formula, symmetry, case, method, remark, "lowest frequency of resonant phonon scattering, identified from phase shifts, sharp or broad [THz]"
rutile SnO2, P42/mnm, "Mn on Sn's site, neutral, 3 unpaired electrons", HSE06 (partly with r2SCAN force constants) + T-matrix, not checked against measurements; leaves out scattering by the defect's spin or reorientation, 4.4
cubic diamond (C), -, "Bi(C), charge state +1", PBEsol (partly with r2SCAN force constants) + T-matrix, "not checked against measurements; from a small supercell, whose images affect the defect strongly", 4.9
Ge, -, "Se(Ge), charge state +1, 1 unpaired electron", HSE06 (partly with r2SCAN force constants) + T-matrix, "not checked against measurements; leaves out scattering by the defect's spin or reorientation; from a small supercell, whose images affect the defect strongly", 4.6
zinc-blende AlP, -, "Ni(i), uncharged", PBEsol (partly with r2SCAN force constants) + T-matrix, not checked against measurements, 1.8